Li$_2$PtAs$_2$ (P2$_1$/c) | r2SCAN+rVV10 | bulk modulus B$_0$ 73 GPa